DFT results

At the HSE06 level, Al2Ca3Sb4 [No. 122] shows an energy of formation of -0.65 eV/atom.

At the r²SCAN level, NiMoTaB2 [No. 44] shows an energy of formation of -0.65 eV/atom.